First-principles data

Co5Au (P4/nmm) by r²SCAN (remark: the magnetic order is undecided) -> magnetic moment 1.6 μB/atom
TiMnRh2 (Fm-3m, no. 225) by r2SCAN+rVV10 -> volumetric mass density 9.03 g/cm3, energy relative to competing phases -46 meV/atom, cohesive energy per atom 5.76 eV/atom, DOS at EF 0.29 per eV per atom